{"formula": "fluorinated wurtzite ZnO(0001), with 5.6 bridging F per nm²", "case": "surface Zn atom (bonded to 3 O, and to O of the adsorbate; 1.2 Å below the adsorbate-free surface's top heavy atom; one of 2 alike) beside reacted acetic acid (split into C2H3O2 (on Zn) and H (on F)), coverage 0.92 per nm²", "xc": "HSE06 ΔSCF on r2SCAN+rVV10 geometries", "remark": "its lab check passed, but had no case like this; the slab has an unscreened polarization field; the slab's own field lowers the top's lines by roughly 0.2 eV against the substrate's; its calibration, in a metal, may not carry over; other products may be lower", "Zn 2p3/2 core ionization energy (relative to the vacuum level of the surface with no adsorbate, calibrated using one experimental peak) [eV]": 1026.89}